{"formula": "amorphous SiBCN (hydrogen content 8 at.%, cell composition Si28B24N54C8H10)", "case": "reaction Si-C + H2 → Si-H + H-C of one molecule with one Si-C bond, typical-bond average, N = 3", "xc": "r²SCAN+rVV10", "remark": "this method missed its lab check on reaction energies; the glass is a bond-switching model; this glass's gap and easiest reactions may be those of defects; many such bonds gave no path", "reaction energy ΔE referenced to the isolated molecule and the bare glass, negative if favorable [eV]": 0.91}
{"formula": "magnesium oxide (MgO)", "case": "vacant Mg site (Va_{Mg}), charge +2, spin 2, about D4h symmetry, nucleus: Mg with 6 O at 2.07 to 2.14 Å, 2.14 Å from the atom with the most spin, mean of 8 alike", "xc": "HSE06", "remark": "HSE06, which gave the structure, may spread the hole too far", "CQ(²⁵Mg) [MHz]": 2.70, "electric field gradient asymmetry parameter": 0.08, "site spin magnetisation (Voronoi-cell integration) [electrons]": -0.007, "PAW-sphere s spin population of the atom [electrons]": -0.001, "p-orbital spin population in the atom's PAW sphere [electrons]": -0.002, "d-orbital spin population in the atom's PAW sphere [electrons]": -0.001}
{"formula": "gas-phase reaction CH3I → CH3 + I", "xc": "r²SCAN-D4//PBE0-D3(BJ)", "bond dissociation enthalpy (BDE) at 298 K [kJ/mol]": 215.7}
{"formula": "amorphous In-Ga-Zn oxide (In:Ga:Zn = 4:2:3)", "case": "O atom (neighbours Zn at 1.80 Å (which has 3 O), In at 2.07 Å (6 O), In at 2.14 Å (6 O)), defect-free, quenched sample 1", "xc": "r²SCAN ΔSCF", "remark": "not checked against measurements; a learned potential made the glass", "ΔEB(O 1s) with respect to the pristine-film O average [eV]": 0.16}
{"formula": "gas-phase reaction BMe2I → BMeI + Me", "xc": "a collision-limit estimate on ωB97M-V//PBE0-D3(BJ)", "remark": "not checked against measurements", "log10 of an upper bound on the high-pressure rate constant in s⁻¹ at 200 °C": -30.2, "log10 of an upper bound on the high-pressure rate constant in s⁻¹ at 300 °C": -21.7, "log10 of an upper bound on the high-pressure rate constant in s⁻¹ at 400 °C": -15.7}
{"formula": "loss of H⁻ from WO2H2 on gas-phase electron attachment to leave neutral WO2H", "xc": "B2GP-PLYP-D3(BJ)//ωB97X-D3(BJ)", "remark": "not checked against measurements", "minimum energy thermochemically required for the reaction at 0 K [eV]": 2.91}
{"formula": "polar orthorhombic HfO2 (space group 29) with cation-site Sc at 12.5% and compensating O vacancies on 3.12% of the O sublattice", "case": "(001) film, +2% biaxial strain, Hf28Sc4O62 SQS cell, single domain, axis 1 = long axis, axis 3 ∥ P (fluorite reference)", "xc": "PBEsol", "remark": "not checked against measurements", "stress-form piezoelectric constant (e33) [C/m²]": -1.37, "stress-form piezoelectric constant (e31) [C/m²]": -2.13, "stress-form piezoelectric constant (e32) [C/m²]": -1.32, "stress-form piezoelectric constant (e15) [C/m²]": -0.29, "stress-form piezoelectric constant (e24) [C/m²]": 0.46}
{"formula": "hafnium oxide (HfO2)", "sg": "Pca21", "case": "O–H defect pair (O_{i}–H_{i}), charge +1, at a 3-fold site of O, C1 symmetry, local vibrational mode: the 2nd highest of 4, mainly a stretch of O-O", "xc": "HSE06 at r²SCAN's lattice", "remark": "its lab check passed, but had no case like this; the structure may be metastable in r2SCAN", "wave number within the harmonic approximation [cm^-1]": 1066}